Computed values

Compound; Space group; Method; C33 [GPa]; C44 [GPa]; Poisson's ratio νH in the Hill approximation; Longitudinal wave speed cL in a polycrystal [km/s]; Polycrystalline shear wave velocity [km/s]; Debye temperature derived from elastic moduli [K]
Au₄HfSc₅; P4/mmm, tetragonal; r²SCAN; 136.8; 57.64; 0.314; 4.079; 2.125; 260.1